the reaction of adsorbed SiH<sub>4</sub> with adsorbed F to give adsorbed SiH<sub>3</sub> and adsorbed HF on Mo(110) pre-covered with 10.7 F atoms per nm² (1.12 nm² cell) was studied in r2SCAN+rVV10//rev-vdW-DF2 (remark: the same calculation in rev-vdW-DF2 missed its lab check on clean surfaces' barriers; an adsorbed state may be short-lived; the layer rearranges into a higher form than its reference, and a lower one may exist; the layer has a lower arrangement that the search missed; the barrier may be too high, as the path starts above the reactants' lowest state; only an estimate, as no saddle converged), where its activation energy of the reverse reaction from the separately adsorbed products equals 1.64 eV.